Simulation summary

r2SCAN+rVV10 gives Na(110) on Sc2O3(110) (bixbyite structure) (remark: this method failed a lab check: a work of adhesion's change between two substrates) a work of separation of 0.660 J/m², a work of adhesion (at most twice the metal's surface energy) of 0.526 J/m² and a contact angle of 0 degrees. r2SCAN+rVV10 with HSE06 band edges predicts that C2/m TaSb2(001) on Fd-3m Gd2Sn2O7(110) (remark: this method failed a lab check: a barrier's change between two metals on one substrate; 4f levels left out) has an electron barrier of 1.96 eV and a hole barrier of 2.60 eV. r2SCAN+rVV10 predicts that Cd(10$\bar{1}$0)/single-layer WSSe (Se side down) has a change of vacuum level on adding the sheet of 0.676 eV. r2SCAN+rVV10 predicts that P4$_{1}$2$_{1}$2 TeO$_{2}$(101) grown on P4$_{2}$/mnm MnF$_{2}$(101) has a work of separation of 0.588 J/m², a shortest distance across of 2.16 Å and an interface dipole of -0.871 eV. r²SCAN gives monoclinic N$_{5}$ScTi$_{4}$ (C2/m) (partner: Cu(111)) a work of adhesion to Cu(111) by r2SCAN of 1.30 J/m², a wetting ratio with Cu(111) by r2SCAN of 0.41 and an energy of the interface with Cu(111) by r2SCAN of 1.75 J/m². r2SCAN+rVV10 gives monoclinic Ba$_{3}$P$_{4}$Sn$_{2}$ (P2$_{1}$/c) a net moment of 0.00 μB per atom. r2SCAN+rVV10 with HSE06 band edges gives P6$_{3}$/mmc Mg(0001) on P6$_{3}$/mmc LiO(0001) (remark: this method failed a lab check: a barrier's change between two metals on one substrate) an electron barrier of 2.55 eV and a hole barrier of 1.82 eV. a dielectric-dependent hybrid with spin–orbit coupling gives the interface of CaSn$_{x}$Ti$_{1-x}$O$_{3}$ (x = 0.75) with KNbO$_{3}$ (substrate: CaSn$_{0.75}$Ti$_{0.25}$O$_{3}$(001)) a hole barrier from the first layer into the second of -0.550 eV, a computed first layer's gap of 5.57 eV and a computed second layer's gap of 2.97 eV. HSE06 with spin–orbit coupling predicts that the interface of In$_{0.1875}$Al$_{0.5625}$Ga$_{0.25}$Sb with Al$_{0.5625}$Ga$_{0.4375}$As$_{0.375}$Sb$_{0.625}$ (substrate: GaSb(110)) has an electron barrier from the first layer into the second of -0.325 eV, a hole barrier from the first layer into the second of 0.228 eV, a computed first layer's gap of 1.07 eV and a computed second layer's gap of 0.973 eV. r2SCAN+rVV10 with HSE06 band edges predicts that Cu(111)/single-layer ZrSe$_{3}$ (remark: the sheet didn't stay whole; this method failed a lab check: a barrier's change between two contacts, against spectra) has an electron barrier of 0.217 eV and a hole barrier of 1.01 eV. r2SCAN+rVV10 predicts that Fm$\bar{3}$m BaF$_{2}$(111) grown on Fd$\bar{3}$m Si(110), lattice match 2 has a work of separation of 0.852 J/m², a shortest distance across of 1.72 Å and an interface dipole of -2.42 eV. r2SCAN+rVV10 gives Fm-3m Al(111) on P21/c La2SiO5(100) (remark: this method failed a lab check: work of separation) a work of separation of 1.03 J/m². r2SCAN+rVV10 with HSE06 band edges predicts that C2/c SnNb2O6(100) on Fm-3m Ba2MgWO6(111) has a valence offset (film less substrate) of 1.41 eV and a conduction offset (film less substrate) of -0.398 eV. r²SCAN predicts that BaPbF4 (P4/mmm) has a strain at the best match to Si(001) that keeps its symmetry of 10.1 %, a smallest cell that fits Si(001) within 2% of 74 Å², a strain at the best simple match to Si(001) that keeps its symmetry of 10.1 % and a strain at the best simple match to Si(001) of 10.1 %. r2SCAN+rVV10 with HSE06 band edges gives Fm-3m CaF2(110) on I-42m Cu2CdSnS4(001) a valence offset (film less substrate) of -4.31 eV and a conduction offset (film less substrate) of 4.11 eV. r2SCAN+rVV10 gives P213 CoSi(110) on Fm-3m Na2S(110) a shortest distance across of 2.21 Å and an interface dipole of 2.59 eV.